Computed values

Task: estimate the r²SCAN result for Na2TiSnF8 [Cmmm].
Answer: electrons per atom (filled shells, Ti 3d) 1.7, band centre from the valence band top (filled shells, Ti 3d) -6.07 eV, electrons per atom (filled shells, Sn 5s) 1.8, band centre from the valence band top (filled shells, Sn 5s) -3.54 eV, electrons per atom (filled shells, Sn 5p) 0.6 and band centre from the valence band top (filled shells, Sn 5p) -4.77 eV

Q: What does r²SCAN give for Au1 Mn1 Ni1 [Cmcm]?
A: The electrons per atom (filled shells, Mn 3d) is 5.6, the band centre from the Fermi level (filled shells, Mn 3d) is -3.08 eV, the electrons per atom (filled shells, Ni 3d) is 8.9, the band centre from the Fermi level (filled shells, Ni 3d) is -1.65 eV, the electrons per atom (filled shells, Au 5d) is 9.7 and the band centre from the Fermi level (filled shells, Au 5d) is -5.23 eV.

Task: estimate the r²SCAN result for Cr1 Sb2 Ti8 [Immm].
Answer: electrons per atom (filled shells, Sb 5p) 3.9 and band centre from the Fermi level (filled shells, Sb 5p) -4.27 eV

Q: What does r²SCAN give for LaCuGa [P-6m2]?
A: The electrons per atom (filled shells, Ga 4s) is 1.2, the band centre from the Fermi level (filled shells, Ga 4s) is -6.17 eV, the electrons per atom (filled shells, Ga 4p) is 2.4 and the band centre from the Fermi level (filled shells, Ga 4p) is -1.75 eV.

Task: estimate the r²SCAN result for Mn12 P7 Sc2 [P-6].
Answer: electrons per atom (filled shells, Sc 3d) 2.0, band centre from the Fermi level (filled shells, Sc 3d) -2.66 eV, electrons per atom (filled shells, Mn 3d) 5.8, band centre from the Fermi level (filled shells, Mn 3d) -2.57 eV, electrons per atom (filled shells, P 3p) 4.0 and band centre from the Fermi level (filled shells, P 3p) -4.96 eV

Q: What does r²SCAN give for Au1 Pd1 [P2/m]?
A: The electrons per atom (filled shells, Pd 4d) is 9.4, the band centre from the Fermi level (filled shells, Pd 4d) is -1.99 eV, the electrons per atom (filled shells, Au 5d) is 9.7 and the band centre from the Fermi level (filled shells, Au 5d) is -3.87 eV.

Task: estimate the r2SCAN+rVV10 result for Cl5 Cs1 Na1 Y1 [C2/c].
Answer: electrons per atom (filled shells, Cs 5p) 6.0, band centre from the valence band top (filled shells, Cs 5p) -5.65 eV, electrons per atom (filled shells, Y 4d) 1.6, electrons per atom (filled shells, Cl 3p) 5.6 and band centre from the valence band top (filled shells, Cl 3p) -1.00 eV

Task: estimate the r²SCAN result for ZrZn22 [Fd-3m].
Answer: electrons per atom (filled shells, Zr 4d) 4.2, band centre from the Fermi level (filled shells, Zr 4d) -1.90 eV, electrons per atom (filled shells, Zn 3d) 10 and band centre from the Fermi level (filled shells, Zn 3d) -7.95 eV

Task: estimate the r²SCAN result for Ag2 C1 La8 Ru1 [P-1].
Answer: electrons per atom (filled shells, La 5d) 2.1, band centre from the Fermi level (filled shells, La 5d) -1.38 eV, electrons per atom (filled shells, La 4f) 0.1, band centre from the Fermi level (filled shells, La 4f) -1.37 eV, electrons per atom (filled shells, Ru 4d) 7.4 and band centre from the Fermi level (filled shells, Ru 4d) -2.34 eV

Q: What does r2SCAN+rVV10 give for Sr2ZnBi2 [Cmc21]?
A: The electrons per atom (filled shells, Zn 3d) is 10, the band centre from the valence band top (filled shells, Zn 3d) is -7.36 eV, the electrons per atom (filled shells, Bi 6s) is 1.8, the band centre from the valence band top (filled shells, Bi 6s) is -10.59 eV, the electrons per atom (filled shells, Bi 6p) is 4.8 and the band centre from the valence band top (filled shells, Bi 6p) is -1.82 eV.

Q: What does r2SCAN+rVV10 give for C8H16Cl2O4Pu [P-1]?
A: The electrons per atom (filled shells, C 2p) is 2.9, the band centre from the valence band top (filled shells, C 2p) is -4.08 eV, the electrons per atom (filled shells, O 2p) is 4.2, the band centre from the valence band top (filled shells, O 2p) is -3.47 eV, the electrons per atom (filled shells, Cl 3p) is 5.4 and the band centre from the valence band top (filled shells, Cl 3p) is -0.94 eV.

Task: estimate the r2SCAN+rVV10 result for Bi1 La2 Se6 Tl3 [C2/m].
Answer: electrons per atom (filled shells, Bi 6s) 2.0, band centre from the valence band top (filled shells, Bi 6s) -10.52 eV, electrons per atom (filled shells, Bi 6p) 2.2, electrons per atom (filled shells, Se 4p) 4.6 and band centre from the valence band top (filled shells, Se 4p) -2.15 eV

Task: estimate the r2SCAN+rVV10 result for Na1 Rb1 Sb2 Zn2 [P-3m1].
Answer: electrons per atom (filled shells, Sb 5p) 4.6 and band centre from the valence band top (filled shells, Sb 5p) -2.05 eV

Q: What does r²SCAN give for CoRh5 [P2/m]?
A: The electrons per atom (filled shells, Co 3d) is 7.6, the band centre from the Fermi level (filled shells, Co 3d) is -2.89 eV, the electrons per atom (filled shells, Rh 4d) is 8.2 and the band centre from the Fermi level (filled shells, Rh 4d) is -3.08 eV.

Task: estimate the r²SCAN result for Bi2 Ge1 Rh3 [Cmc21].
Answer: electrons per atom (filled shells, Rh 4d) 8.4, band centre from the Fermi level (filled shells, Rh 4d) -2.50 eV, electrons per atom (filled shells, Ge 4s) 1.4, band centre from the Fermi level (filled shells, Ge 4s) -9.22 eV, electrons per atom (filled shells, Ge 4p) 2.6 and band centre from the Fermi level (filled shells, Ge 4p) -3.80 eV

Q: What does r²SCAN give for Tm3Mn3Ga2Si [P-62m]?
A: The electrons per atom (filled shells, Ga 4p) is 2.7, the band centre from the Fermi level (filled shells, Ga 4p) is -1.84 eV, the electrons per atom (filled shells, Si 3p) is 3.5 and the band centre from the Fermi level (filled shells, Si 3p) is -3.09 eV.

Q: What does r²SCAN give for Y2In2AlSn3 [Pmmm]?
A: The electrons per atom (filled shells, Al 3p) is 2.0, the band centre from the Fermi level (filled shells, Al 3p) is -3.20 eV, the electrons per atom (filled shells, Sn 5s) is 1.4, the band centre from the Fermi level (filled shells, Sn 5s) is -7.20 eV, the electrons per atom (filled shells, Sn 5p) is 2.5 and the band centre from the Fermi level (filled shells, Sn 5p) is -3.18 eV.

Task: estimate the r²SCAN result for Ag3 Pd1 Sn4 Sr2 [P-4m2].
Answer: electrons per atom (filled shells, Sn 5p) 3.2 and band centre from the Fermi level (filled shells, Sn 5p) -2.56 eV

Task: estimate the r²SCAN result for Sn1 Ti2 [Cmcm].
Answer: electrons per atom (filled shells, Ti 3d) 3.0, band centre from the Fermi level (filled shells, Ti 3d) -1.44 eV, electrons per atom (filled shells, Sn 5s) 1.4, band centre from the Fermi level (filled shells, Sn 5s) -8.16 eV, electrons per atom (filled shells, Sn 5p) 3.2 and band centre from the Fermi level (filled shells, Sn 5p) -3.07 eV

Q: What does r²SCAN give for Ge2 Mg3 Ru3 Si1 [P-62m]?
A: The electrons per atom (filled shells, Ru 4d) is 7.7, the band centre from the Fermi level (filled shells, Ru 4d) is -2.41 eV, the electrons per atom (filled shells, Ge 4s) is 1.6, the band centre from the Fermi level (filled shells, Ge 4s) is -9.34 eV, the electrons per atom (filled shells, Ge 4p) is 3.4 and the band centre from the Fermi level (filled shells, Ge 4p) is -3.63 eV.

Task: estimate the r2SCAN+rVV10 result for PbInBr2Cl [Cmcm].
Answer: electrons per atom (filled shells, Br 4p) 5.4, band centre from the valence band top (filled shells, Br 4p) -2.20 eV, electrons per atom (filled shells, Cl 3p) 5.4 and band centre from the valence band top (filled shells, Cl 3p) -2.91 eV

Q: What does r²SCAN give for Ru1 Ta8 Ti2 [C2/m]?
A: The electrons per atom (filled shells, Ti 3d) is 2.9, the band centre from the Fermi level (filled shells, Ti 3d) is -1.31 eV, the electrons per atom (filled shells, Ta 5d) is 4.0, the band centre from the Fermi level (filled shells, Ta 5d) is -1.89 eV, the electrons per atom (filled shells, Ru 4d) is 7.2 and the band centre from the Fermi level (filled shells, Ru 4d) is -2.97 eV.

Task: estimate the r²SCAN result for bismuth metaphosphate [P21/c].
Answer: electrons per atom (filled shells, O 2p) 5.0 and band centre from the valence band top (filled shells, O 2p) -3.05 eV

Q: What does r²SCAN give for Co2 Nb8 Rh1 Sb4 [I-42m]?
A: The electrons per atom (filled shells, Nb 4d) is 4.4, the band centre from the Fermi level (filled shells, Nb 4d) is -2.27 eV, the electrons per atom (filled shells, Co 3d) is 7.7, the band centre from the Fermi level (filled shells, Co 3d) is -2.44 eV, the electrons per atom (filled shells, Rh 4d) is 8.5 and the band centre from the Fermi level (filled shells, Rh 4d) is -2.56 eV.

Q: What does r²SCAN give for Ag1 Rh2 Y6 [Immm]?
A: The electrons per atom (filled shells, Y 4d) is 2.0, the band centre from the Fermi level (filled shells, Y 4d) is -1.58 eV, the electrons per atom (filled shells, Rh 4d) is 8.4, the band centre from the Fermi level (filled shells, Rh 4d) is -2.66 eV, the electrons per atom (filled shells, Ag 4d) is 9.7 and the band centre from the Fermi level (filled shells, Ag 4d) is -4.93 eV.

Task: estimate the r²SCAN result for Au1 Bi4 Pd5 [I4].
Answer: electrons per atom (filled shells, Bi 6p) 3.0 and band centre from the Fermi level (filled shells, Bi 6p) -3.40 eV

Task: estimate the r²SCAN result for Cu3 Mn1 S4 [I-42m].
Answer: electrons per atom (filled shells, Cu 3d) 9.5, band centre from the Fermi level (filled shells, Cu 3d) -2.48 eV, electrons per atom (filled shells, Mn 3d) 5.3, band centre from the Fermi level (filled shells, Mn 3d) -2.87 eV, electrons per atom (filled shells, S 3p) 4.9 and band centre from the Fermi level (filled shells, S 3p) -3.61 eV

Q: What does r²SCAN give for Al1 Ca1 O6 Sc1 Si1 [P21/c]?
A: The electrons per atom (filled shells, Sc 3d) is 1.2, the band centre from the valence band top (filled shells, Sc 3d) is -2.34 eV, the electrons per atom (filled shells, Al 3p) is 0.7, the band centre from the valence band top (filled shells, Al 3p) is -3.12 eV, the electrons per atom (filled shells, Si 3p) is 0.9 and the band centre from the valence band top (filled shells, Si 3p) is -4.04 eV.

Task: estimate the r²SCAN result for Al2 Ga1 Hf3 Ir2 Ni1 [Amm2].
Answer: electrons per atom (filled shells, Hf 5d) 3.0, band centre from the Fermi level (filled shells, Hf 5d) -2.92 eV, electrons per atom (filled shells, Ni 3d) 8.9, band centre from the Fermi level (filled shells, Ni 3d) -2.20 eV, electrons per atom (filled shells, Ir 5d) 7.9 and band centre from the Fermi level (filled shells, Ir 5d) -3.37 eV

Task: estimate the r2SCAN+U result for MnInF5 [Immm].
Answer: electrons per atom (filled shells, Mn 3d) 5.1, band centre from the valence band top (filled shells, Mn 3d) -2.05 eV, electrons per atom (filled shells, In 5s) 0.4, band centre from the valence band top (filled shells, In 5s) -6.77 eV, electrons per atom (filled shells, In 5p) 0.5 and band centre from the valence band top (filled shells, In 5p) -4.84 eV

Task: estimate the r²SCAN result for Al1 La1 Rh1 [P-62m].
Answer: electrons per atom (filled shells, Al 3p) 2.0 and band centre from the Fermi level (filled shells, Al 3p) -2.57 eV

Task: estimate the r²SCAN result for Al2 Y3 [I4/mcm].
Answer: electrons per atom (filled shells, Y 4d) 2.0, band centre from the Fermi level (filled shells, Y 4d) -1.32 eV, electrons per atom (filled shells, Al 3p) 2.5 and band centre from the Fermi level (filled shells, Al 3p) -1.36 eV